First-principles data

Q: What does HISS give for an O dangling bond (backed by one Si) with added F near the interface of SiO2 on Si(001) (model 2) (a-SiO2 side of interface 2, d = 3.8 Å) (remark: one site in one model; shallow levels aren't counted; a lower structure may be missing; the passivant doesn't stay bonded at the defect; the defect moves or rebonds away from this site; its depth differs with its charge)?
A: The most stable charge state over the full Si bandgap is -1 e.

Task: estimate the HSE06 result for the N_2O≡Si• dangling bond with added Cl, near the Si2N2O/Si(001) interface (a-Si2N2O side of interface 1, d = 3.5 Å) (remark: one site in one model; shallow levels aren't counted; a lower structure may be missing).
Answer: most stable charge state over the full Si bandgap 0.00 e

Task: estimate the TASK result for a regular Si atom (as a self-trapping site) near the interface of HfO2/SiO2 on Si(001) (model 2) (1.9 Å into the amorphous SiO2 from interface 1, the upper (001) face of Si against SiO2, at a site bonded to 4 O) (remark: one site in one model; shallow levels aren't counted).
Answer: most stable charge state over the full Si bandgap 0.00 e

Q: What does HSE06 give for oxygen vacancy (V_O) in the vicinity of the Al2O3/Si(001) interface (interface 2 (lower Si (001) face vs. Al2O3), 1.0 Å into a-Al2O3, site with bonds to 2 Al and 1 Si) (remark: one site in one model; shallow levels aren't counted; a nearby site is lower; a lower state of another sort isn't counted)?
A: The most stable charge state over the full Si bandgap is 0.00 e.

Task: estimate the r2SCAN result for interstitial H near the interface of Si3N4 on Si(111) (2.4 Å into the Si from interface 2, bonded to 1 Si at charge +1, bonded to 1 Si at charge -1) (remark: one site in one model; shallow levels aren't counted).
Answer: most stable charge state over the full Si bandgap 1 e

Q: What does HSE06 give for an O vacancy with added H and OH near the interface of Si4O5N2 on Si(001) (a-Si4O5N2 side of interface 1, d = 0.3 Å) (remark: one site in one model; shallow levels aren't counted; a lower structure may be missing; its depth differs with its charge)?
A: The most stable charge state over the full Si bandgap is 0.00 e.